{"compound": "InGaZnO4 with an amorphous structure", "system": "O atom (neighbours Zn at 1.96 Å (which has 3 O), In at 2.02 Å (5 O), In at 2.18 Å (6 O); 3.08 Å from the defect) at an O vacancy holding one H (charge +1; as H on metal; the missing O was bonded to 1 In and 3 Zn; nearest metals Zn at 1.9 Å, Zn at 2.0 Å, In at 2.0 Å, Zn at 2.8 Å and Zn at 3.3 Å)", "method": "LAK ΔSCF on r2SCAN geometries", "remark": "not checked against measurements; a learned potential made the glass; includes a lasting rearrangement of the glass; without the cell's charged background, about 0.2 eV higher per unit of positive charge", "ΔBE(O 1s) relative to the O mean in the defect-free film [eV]": -0.34}